Computed values

r2SCAN run on Sr2SbBr in R-3m finished: V/N = 37 Å3/atom
PET-OMat-S (machine-learned potential) run on Ga6AlN7 in I-4m2 (remark: without LO-TO splitting) finished: highest-frequency Γ mode without LO–TO splitting = 740 1/cm
HSE06 run on Sn3Ge3S2Se2Te2 in Cm, #8 (remark: doubtful: it relaxed to a cell whose proportions differ from the given one's by over 8%) finished: formation energy from the elements = -0.2 eV per atom
MACE-MPA-0+D3(BJ) (machine-learned potential) run on AgInS2 in P-4m2 (remark: without LO-TO splitting) finished: highest-frequency Γ mode without LO–TO splitting = 285 1/cm
r2SCAN run on CMn2 in P-3m1, #164 finished: theoretical density = 6.482 g/cm3, mean nearest-neighbor separation = 1.985 Å, unit-cell edge length a = 2.853 Å, c-axis lattice parameter = 4.429 Å, mean Mn-site bond distance (CN = 3) = 1.985 Å
HSEsol run on Nb2MoAl in P4_2/mmc, #131 finished: mean density of states in a window of roughly ±0.2 eV centred on EF = 0.632 states/eV per atom
PBEsol run on Ge3Sn3S2Se4 in P-3m1, #164 finished: formation energy from the elements = -0.3 eV per atom
AM05 run on W2RuNi in Pmm2, +2% uniaxial strain along [001], other dimensions held finished: Fermi-surface average of vF = 3.424 10⁵ m/s, E(ε) − E(0) = 7.585 meV per atom, applied uniaxial stress (σ > 0 for tension) = 8.881 GPa